crystal; space group; method; remark; result
Ba5Nb4O15; P-3m1; r2SCAN meta-GGA; -; incompressibility 122 GPa
Fm-3m LiF(100) on Immm Rb2PtS2(011); -; r2SCAN+rVV10 with HSE06 band edges; -; "valence band discontinuity ΔE_v (positive if higher in LiF) -5.73 eV; conduction band discontinuity ΔE_c (positive if higher in LiF) 3.71 eV"
P2/c InNbO4(010) on P63mc AlN(11-20); -; r2SCAN+rVV10 with HSE06 band edges; -; "valence band discontinuity ΔE_v (positive if higher in InNbO₄) -0.980 eV; conduction band discontinuity ΔE_c (positive if higher in InNbO₄) -1.75 eV"
two-layer ZrSiTe; -; r2SCAN+rVV10; -; "normal stiffness K_n 38.8 GPa/nm; interlayer shear stiffness 38.2 GPa/nm; spacing between the closest atomic planes of the two layers 2.96 Å"
GeAsSe(001) (Pnna) covered by V₂AlC(0001) (P6₃/mmc); -; r2SCAN+rVV10 with HSE06 band edges; this method failed a lab check: a barrier's change between two metals on one substrate; "n-type Schottky barrier 1.19 eV; p-type Schottky barrier 1.08 eV"
AlBCu₂Se₄; I4̄, tetragonal; DD-r2SCANH with spin-orbit coupling; -; DD-r²SCANH E_g(min. direct) − E_g(fundamental) 0.00 eV
Pb(100) (Fm3̄m)/AgLaOS(103) (P4/nmm), coincidence cell 2; -; r2SCAN+rVV10; this method failed a lab check: work of separation; separation work 0.907 J m⁻²
Ge₀.₉₀₆₂₅Si₀.₀₉₃₇₅/Hg₀.₁₂₅Zn₀.₆₈₇₅Cd₀.₁₈₇₅S interface, coherently strained to (110)-oriented GaAs; -; HSE06 + spin-orbit coupling; this method failed a lab check: barrier for electrons; conduction band discontinuity ΔE_c (positive if higher in Hg₀.₁₂₅Zn₀.₆₈₇₅Cd₀.₁₈₇₅S) -0.378 eV
NbB₂(101̄1) (P6/mmm)/PdSe₂(001) (Pbca); -; r2SCAN+rVV10; -; "minimum distance across the interface d_min 2.02 Å; interfacial dipole -0.455 eV"
I41/amd MoB(001) on I41/amd Sn(100); -; r2SCAN+rVV10; -; "separation work 2.16 J m⁻²; minimum distance across the interface d_min 2.57 Å; ΔΦ (MoB relative to Sn) 0.628 eV"
KrF₂(112) (I4/mmm)/BaSnO₃(110) (Pm3̄m); -; r2SCAN+rVV10; -; "separation work 2.38 J m⁻²; minimum distance across the interface d_min 1.95 Å; interfacial dipole 1.16 eV"
BaCdFP; P4/nmm, tetragonal; HSE06 hybrid DFT; -; "p-type Fermi surface complexity factor calculated with the HSE06 hybrid functional 3.1; smallest eigenvalue of the HSE06 hole effective mass tensor 0.51 m0; minimum vertical separation between the two highest valence bands near the VBM (HSE06) 0.05 eV; assured hole Fermi surface complexity factor (HSE06) 3.1; assured m*_DOS,h (HSE06) 1.61 m0"
β-Ga2O3/β-In0.25Al0.75GaO3 interface, coherently strained to (001)-oriented β-In0.25Al0.75GaO3; -; a dielectric-dependent hybrid + spin-orbit coupling; this method failed a lab check: barrier for holes; valence band discontinuity ΔE_v (positive if higher in β-Ga₂O₃) 0.0292 eV
Bi₂O₃(010) (P2₁/c)/GeSb₂Te₄(0001) (R3̄m) heterostructure; -; r2SCAN+rVV10 with HSE06 band edges; -; "valence band discontinuity ΔE_v (positive if higher in Bi₂O₃) -1.29 eV; conduction band discontinuity ΔE_c (positive if higher in Bi₂O₃) 1.55 eV"
Al0.8125In0.1875N/Ga0.5Al0.5N interface, coherently strained to (101̄0)-oriented Al0.8125In0.1875N; -; HSE06 + spin-orbit coupling; -; "conduction band discontinuity ΔE_c (positive if higher in Ga0.5Al0.5N) 0.305 eV; calculated band gap E_g of Ga0.5Al0.5N 4.13 eV"
BaTiF₆(011̄2) (R3̄m)/SrZrN₂(101̄4) (R3̄m); -; r2SCAN+rVV10; -; "separation work 0.761 J m⁻²; minimum distance across the interface d_min 2.30 Å; interfacial dipole 0.821 eV"